Calculations on cubic perovskite cesium tin iodide (uniaxial [111] strain of +2.4%, laterally clamped) with HSE06@PBE yield a calculated band gap of 0.9 eV. With r²SCAN, we obtain for the silver manganese rhodium oxide AgMnRhO4 (space group #74) a largest spin moment on one atom of 3.660 μB.